Simulation summary

At the PET-MAD-S 1.6 (machine-learned potential) level, Zn6SeTe5 in Cmmm (remark: without LO-TO splitting) shows a highest optical phonon frequency at Γ of 149 cm^-1.